ZrHfPt (P4/nmm) by DFT (PBEsol) => lowest optical phonon at the zone centre (negative if imaginary) 72.50 cm⁻¹
RuAu3 (Pm-3m) by DFT-LDA => lowest optical phonon at the zone centre (negative if imaginary) 93.37 cm⁻¹